Calculated properties

- Pd3AuIn (#63): DFT-r2SCAN Re εr at 633 nm wavelength -6.9, dielectric loss factor ε″ at 633 nm wavelength 17
- Ca3Cu6Ga5 (Immm): DFT-r2SCAN Re εr at 633 nm wavelength -9.7, dielectric loss factor ε″ at 633 nm wavelength 15
- La5YMg2 (I4/mmm): DFT-r2SCAN Re εr at 633 nm wavelength -12, dielectric loss factor ε″ at 633 nm wavelength 21
- Cu3Ag2Au2 (#12): DFT-r2SCAN Re εr at 633 nm wavelength -11, dielectric loss factor ε″ at 633 nm wavelength 5.6
- Ca2Zn3Ga2 (#12): DFT-r2SCAN Re εr at 633 nm wavelength -11, dielectric loss factor ε″ at 633 nm wavelength 20
- Rh3SnB (#140): DFT-r2SCAN Re εr at 633 nm wavelength 1.1, dielectric loss factor ε″ at 633 nm wavelength 23
- Hf2AlN MAX phase: DFT-r2SCAN Re εr at 633 nm wavelength 3.7, dielectric loss factor ε″ at 633 nm wavelength 16
- BaHfZnAs3 (#11): r2SCAN+rVV10 Re εr at 633 nm wavelength 5.3, dielectric loss factor ε″ at 633 nm wavelength 9.5